## O4 Sb1 V1 (space group No. 9)
r2SCAN+rVV10 results
density: 5.36 g/cm³
cohesive energy: 5.29 eV/atom
experiment: O4 Sb1 V1 (P42/mnm): density 5980 kg/m³, or 5.98 g/cm³

## α-TiNBr (space group No. 59)
r2SCAN+D4 results
density: 4.25 g/cm³

## As1 La1 S1 (space group No. 11)
r2SCAN+D4 results
density: 5.67 g/cm³
energy above competing phases: -99 meV/atom

## Li2MgSiS4 (space group Pna21)
r²SCAN results
density: 1.98 g/cm³
energy above competing phases: -8 meV/atom
cohesive energy: 4.01 eV/atom

## Ag1 Au1 K2 Te2 (space group No. 10)
r2SCAN+rVV10 results
density: 5.32 g/cm³
energy above competing phases: 43 meV/atom
cohesive energy: 3.00 eV/atom

## Cs1 O2 P1 S1 (space group No. 14)
r2SCAN+rVV10 results
density: 3.40 g/cm³
energy above competing phases: 17 meV/atom
cohesive energy: 4.55 eV/atom

## AlB2-type LuB$_2$
r²SCAN results
density: 9.79 g/cm³
energy above competing phases: -170 meV/atom
cohesive energy: 6.34 eV/atom
states at Fermi level: 0.26 per eV per atom
experiment: density 9.76 g/cm³ (AlB2 type, calculated from lattice constants)

## C2 F3 Hg1 O2 (space group No. 2)
r2SCAN+rVV10 results
density: 4.81 g/cm³
energy above competing phases: 159 meV/atom
cohesive energy: 4.41 eV/atom

## Ba1 Cu1 H1 Zn1 (space group No. 129)
r²SCAN results
density: 5.11 g/cm³
cohesive energy: 2.69 eV/atom
states at Fermi level: 0.34 per eV per atom

## C4 Ir1 Sc1 Y2 (space group No. 71)
r²SCAN results
density: 7.27 g/cm³
energy above competing phases: 92 meV/atom
cohesive energy: 6.73 eV/atom
states at Fermi level: 0.35 per eV per atom

## Ga1 Ni2 Si3 (space group No. 115)
r²SCAN results
density: 5.65 g/cm³
energy above competing phases: -18 meV/atom
cohesive energy: 4.74 eV/atom
states at Fermi level: 0.17 per eV per atom

## Au1 Ba2 Li1 (space group No. 160)
r²SCAN results
density: 4.94 g/cm³
cohesive energy: 2.69 eV/atom

## Bi1 Lu2 O4 Th1 (space group No. 123)
r²SCAN results
density: 10.11 g/cm³
energy above competing phases: 35 meV/atom
cohesive energy: 6.86 eV/atom
states at Fermi level: 0.07 per eV per atom

## Au1 In1 Mg1 (space group No. 189)
r²SCAN results
density: 9.12 g/cm³
cohesive energy: 2.91 eV/atom
states at Fermi level: 0.371 per eV per atom

## orthorhombic WP$_2$
r²SCAN results
density: 9.20 g/cm³
cohesive energy: 5.32 eV/atom
states at Fermi level: 0.18 per eV per atom
experiment: density 9.17 g/cm³ (MoP2 type)

## Hf2 Mg1 N3 (space group No. 164)
GGA-PBEsol results
density: 10.48 g/cm³
states at Fermi level: 0.16 per eV per atom

## Al2 Sc1 Si2 (space group No. 164)
GGA-PBEsol results
density: 2.84 g/cm³
states at Fermi level: 0.37 per eV per atom

## orthorhombic CaSiN$_2$
r²SCAN results
density: 3.31 g/cm³
cohesive energy: 5.52 eV/atom

## In4 Pd1 Sr1 (space group No. 63)
r²SCAN results
density: 7.32 g/cm³
energy above competing phases: 2 meV/atom
cohesive energy: 3.14 eV/atom
states at Fermi level: 0.35 per eV per atom

## Ge1 Mo1 Si1 (space group No. 63)
r²SCAN results
density: 7.64 g/cm³
energy above competing phases: 63 meV/atom
states at Fermi level: 0.08 per eV per atom

## K2 O5 P1 Sb1 (space group No. 129)
r²SCAN results
density: 3.39 g/cm³
energy above competing phases: 66 meV/atom
cohesive energy: 4.52 eV/atom

## Ta1 Te2 Tl1 (space group No. 187)
r²SCAN results
density: 9.43 g/cm³
energy above competing phases: 82 meV/atom
cohesive energy: 3.96 eV/atom
states at Fermi level: 0.677 per eV per atom

## pilsenite (Bi4Te3) (space group R-3m)
r2SCAN+D4 results
density: 8.27 g/cm³
energy above competing phases: -6 meV/atom
states at Fermi level: 0.02 per eV per atom
experiment: density 8.45 g/cm³ (pilsenite)

## Ca2 In1 N1 (space group No. 63)
r2SCAN+rVV10 results
density: 4.01 g/cm³
energy above competing phases: -17 meV/atom
cohesive energy: 3.84 eV/atom
states at Fermi level: 0.28 per eV per atom
experiment: Ca2 In1 N1 (orthorhombic): density 3.915 g/cm³ (single crystal, 160 K, X-ray density from lattice parameters)

## Ca1 Pt1 Sn1 (space group No. 216)
GGA-PBE results
density: 7.83 g/cm³
energy above competing phases: 169 meV/atom
cohesive energy: 4.28 eV/atom
states at Fermi level: 0.79 per eV per atom

## Mg3Pd2AuH3 (space group P-3m1)
r²SCAN results
density: 7.41 g/cm³
energy above competing phases: 54 meV/atom
cohesive energy: 3.04 eV/atom
states at Fermi level: 0.17 per eV per atom

## TaPt3 (space group Pmma)
r²SCAN results
density: 20.39 g/cm³
energy above competing phases: 9 meV/atom
cohesive energy: 7.01 eV/atom
states at Fermi level: 0.42 per eV per atom

## Be (space group No. 166)
r2SCAN+rVV10 results
density: 1.90 g/cm³
cohesive energy: 3.87 eV/atom
states at Fermi level: 0.054 per eV per atom
experiment: Be (P63/mmc): density 1860 kg/m³ (250 K), cohesive energy 76.6 kcal/mol, or 3.32 eV per atom (298 K)

## Al1 K1 S2 (space group No. 140)
r²SCAN results
density: 2.34 g/cm³

## As1 Cs1 K2 (space group No. 225)
r2SCAN+rVV10 results
density: 3.47 g/cm³
energy above competing phases: -8 meV/atom
cohesive energy: 1.90 eV/atom

## B4 Hf1 Mn2 (space group No. 71)
r²SCAN results
density: 8.53 g/cm³
energy above competing phases: 97 meV/atom
cohesive energy: 6.00 eV/atom
states at Fermi level: 0.27 per eV per atom

## S6 Sn2 Zr1 (space group No. 11)
r²SCAN results
density: 3.94 g/cm³
energy above competing phases: 18 meV/atom
cohesive energy: 4.23 eV/atom